First-principles data

1. monoclinic Ag$_2$CO$_3$, +0.75% uniaxial strain along [100]: r2SCAN meta-GGA theoretical band gap 0.8 eV [experimental value: unstrained Ag2CO3 (monoclinic, P21/m): band gap 2.5 eV]